DFT results

Q: What does r²SCAN+D4 give for the (010) surface of Ag5Al (space group Cmmm) (6.0 Å film)?
A: The γ$_{surf}$ is 1.3 J m⁻².

Task: estimate the DFT (PBEsol) result for a (110) slab of CrPt$_{5}$ (space group P4/mmm) (film 7.7 angstroms in thickness) (remark: doubtful).
Answer: γ$_{surf}$ 2.3 J m⁻²

Task: estimate the HSE06 hybrid DFT result for a (110) slab of PtNiCu$_{3}$ (space group Imm2) (film 6.3 angstroms in thickness) (remark: doubtful: it includes the strain energy of another functional's geometry).
Answer: γ$_{surf}$ 1.4 J m⁻²

Q: What does HSE06 hybrid DFT give for a (010) slab of FeBi$_{2}$F$_{8}$ (space group C2/m) (film 11.0 angstroms in thickness)?
A: The γ$_{surf}$ is 0.4 J m⁻².

Task: estimate the LAK result for the (11-20) surface of LiMgH3 (space group R-3) (7.4 Å film) (remark: doubtful: it includes the strain energy of another functional's geometry).
Answer: γ$_{surf}$ 0.6 J m⁻²

Q: What does DFT (PBEsol) give for a (001) slab of Ba$_{2}$CuP$_{2}$O$_{8}$ (space group C2/m) (film 19.8 angstroms in thickness) (remark: not the ground state)?
A: The γ$_{surf}$ is 0.3 J m⁻².

Task: estimate the BEEF-vdW result for the (100) surface of YbAu3 (space group Pmmn) (9.9 Å film) (remark: doubtful: it includes the strain energy of another functional's geometry).
Answer: γ$_{surf}$ 0.7 J m⁻²

Q: What does DFT-LDA give for a (010) slab of InHBr (space group C2/m) (film 13.1 angstroms in thickness) (remark: doubtful: it includes the strain energy of another functional's geometry)?
A: The γ$_{surf}$ is 0.2 J m⁻².

Q: What does HSE06 hybrid DFT give for a (010) slab of Hf$_{2}$ZrTiN$_{2}$ (space group Amm2) (film 15.0 angstroms in thickness) (remark: doubtful: it includes the strain energy of another functional's geometry)?
A: The γ$_{surf}$ is 2.4 J m⁻².

Task: estimate the MACE-MPA-0 (machine-learned potential) result for a (110) slab of HfPdCu (space group P4/mmm) (film 9.5 angstroms in thickness).
Answer: γ$_{surf}$ 1.4 J m⁻²

Task: estimate the r2SCAN meta-GGA result for a (010) slab of CsRbHOCl (space group Cm) (film 10.8 angstroms in thickness).
Answer: γ$_{surf}$ 0.4 J m⁻²

Task: estimate the HSE03 result for a (11$\bar{2}$0) slab of CaScCu$_{2}$Ge$_{2}$ (space group P$\bar{3}$m1) (film 4.2 angstroms in thickness) (remark: doubtful: it includes the strain energy of another functional's geometry).
Answer: γ$_{surf}$ 1.2 J m⁻²